Computed values

Crystal; Case; Functional; Remark; Gibbs energy of the second intermediate relative to the separated reactants (adduct, 25 °C) [kJ/mol]
the aqueous cleavage of the Si-O bond of Si(OH)2F-OSiH3 (a cluster model of SiO2) by water; 1 further explicit water, in pure water, associative path; ωB97M-V/SMD//B3LYP-D4; "this method missed its lab check; a structure keeps a stray imaginary mode"; 52.7